DFT results

## cubic ruthenium germanide RuGe in Pm-3m, cubic, (110) surface, 8.6 Å thick
HSE06 results
work function: 5.12 eV

## Ni3Si in Pm-3m, (111) surface, 4.0 Å film
PBE results
work function: 4.95 eV